Simulation summary

According to HSE06 on r2SCAN geometries, an O atom (bonded to 2 In, 1 Ga and 1 Zn; to 2 In and 1 Ga without the defect; 3.50 Å from the defect) at interstitial H (charge -1; as a hydroxyl; nearest metals Ga at 2.5 Å, In at 2.7 Å, In at 2.9 Å, In at 2.9 Å and Zn at 3.0 Å) in amorphous InGaZnO4 (a-InGaZnO4) (remark: such values missed their lab check; a learned potential made the glass; it may ionize in a larger cell; metals trap two of the electrons, and in HSE06 such forms are almost never as stable as charge +1; includes a lasting rearrangement of the glass; the sign means little, as η is near 1) has a ¹⁷O quadrupolar coupling constant C_Q of 3.75 MHz.